## NaBa3SrSiS4 [I-4, tetragonal], neutral vacant S site (Va(S))
DFT-r2SCAN results
vacancy-induced Δμ_tot: 0.80 Bohr magnetons